Simulation summary

## hexagonal Ti$_{2}$MoC$_{2}$N (10$\bar{1}$0) in P6$_{3}$/mmc, #194
r2SCAN results
surface energy per unit area: 2.25 J/m^2

## orthorhombic RhVO$_{4}$ (rhodium vanadate) in Cmm2, #35
r²SCAN+U results
volume: 10.2 Å^3/atom

## rhombohedral Sn$_{2}$GeI$_{6}$ in R$\bar{3}$, #148
r²SCAN+rVV10 results
volume: 38.9 Å^3/atom

## trigonal PSe$_{2}$ in P$\bar{3}$m1, #164, spin-orbit: if heavy
linear response in r²SCAN results
electron-phonon interaction constant λ: 0.63